## InAl3P4 (space group P-43m, no. 215), point defect W_Al, an ordered alloy, with the pure elements as reservoirs
DFT-HSE06 results
remark: a hybrid suits this metal reservoir poorly; not checked against measurements
formation energy for EF in the middle of the band gap: 3.60 eV
stable charge state q at midgap EF: 1 e
defect formation energy ΔHD,q (q = +2, EF = EV): 2.19 eV
defect formation energy ΔHD,q (q = +1, EF = EV): 2.40 eV
defect formation energy ΔHD,q (q = 0, EF = EV): 3.83 eV
defect formation energy ΔHD,q (q = -1, EF = EV): 5.94 eV

## rutile titanium dioxide, point defect Rh_Ti, net spin 2 μB at charge +1 and 1 μB at charge 0, in a metastable form at charge +1 and 0
DFT-HSE06 results
remark: depends on the cell's size; such values missed their lab check
E(q = +1, Req of q = 0) − E(q = +1, Req of q = +1): 0.69 eV
Huang-Rhys parameter for charge state +1, from the relaxed geometry of charge state 0: 17
effective phonon energy ħΩ in charge state +1, along the +1/0 configuration coordinate: 31 meV
E(q = 0, Req of q = +1) − E(q = 0, Req of q = 0): 0.73 eV
Huang-Rhys parameter for charge state 0, from the relaxed geometry of charge state +1: 18
effective phonon energy ħΩ in charge state 0, along the +1/0 configuration coordinate: 30 meV

## zinc-blende gallium arsenide, (As_Ga + O_As) complex, charge -1
DFT-r2SCAN results
remark: such values missed their lab check; one k-point can split like atoms by about 0.3 eV
defect-induced change in the 3d binding energy of one arsenic atom 4.2 Å from the center of the defect (initial-state model, relative to the perfect crystal): -0.27 eV
average change in arsenic 3d binding energy from its perfect-crystal value for 2 atoms 4.6 Å from the defect center (initial-state approximation): -0.29 eV

## S transport along the (10-12)/[1-210] symmetric tilt grain boundary in hexagonal close-packed Ru
DFT-r2SCAN results
remark: this method missed its lab check
activation enthalpy of diffusion in the [1-210] direction, including any defect formation enthalpy: 1.65 eV
activation enthalpy of diffusion in the [10-1-1] direction, including any defect formation enthalpy: 3.29 eV
change in diffusion activation energy from bulk to boundary (direction of lowest activation energy): -1.34 eV
Qgb,min − Q_bulk + E_seg: -2.80 eV

## fluorosilicate glass (SiOF) with 7 atomic percent fluorine (model composition Si36F8O68), reaction Si-O + H2S → Si-SH + H-O of one molecule with one Si-O bond, at one 1.61 Å bond picked as typical, with the attacked Si bonded to 4 O, and the leaving O to 2 Si at an angle of 168° to the bond
PBE0-D3(BJ) on r2SCAN+rVV10 geometries results
remark: the same calculation in r2SCAN+rVV10 missed its lab check on reaction energies; the glass is a bond-switching model
energy change on reaction, starting from the free gas and the gas-free glass (negative when favoured): 0.93 eV

## regular Al-O bond in the near-interface region of Al2O3 on the As-terminated (001) surface of GaAs, 2.7 Å into the amorphous Al2O3 from interface 1, the upper As-terminated (001) face of GaAs against Al2O3, total charge 0, reaction: Al-O + H2 → Al-H + H-O
DFT-r2SCAN results
remark: one path at one site in one model; the bonds that change differ from those named; only H's modes are counted; not checked against measurements
ZPE correction to Ea,fwd with ordinary hydrogen (protium): -0.003 eV
zero-point energy contribution to the forward reaction barrier for deuterium: -0.002 eV
zero-point correction to the reverse barrier with hydrogen: -0.143 eV
ΔZPE‡_rev (D): -0.101 eV
ZPE(final state) − ZPE(initial state), H isotope: 0.140 eV
ZPE(final state) − ZPE(initial state), D isotope: 0.099 eV

## rock-salt magnesium oxide, (Ga_Mg + Li_Mg) complex, charge -1, spin 1/2, about C2v symmetry, nucleus: Ga with 4 O at 2.03 to 2.19 Å, part of the defect and with the most spin
PBEsol on HSE06 geometries results
remark: this charge is never the stable one
CQ(⁶⁹Ga): 7.81 MHz
Voronoi spin population of the atom: 0.319 electrons

## Al(CH3)3* → Al(CH3)2* + CH3* on the (110) face of IrAl, Al/Ir-terminated, with 7.8 Cl nm⁻² preadsorbed, 1.02 nm² cell
harmonic transition-state theory on rev-vdW-DF2 results
remark: this method missed its lab check on clean surfaces' barriers; the layer rearranges into a higher form than its reference, and a lower one may exist; any barrier to entering the layer is left out; only an estimate, as no saddle converged
log10 of the reactive sticking probability at 300 °C, assuming no blocking by the layer: -2.0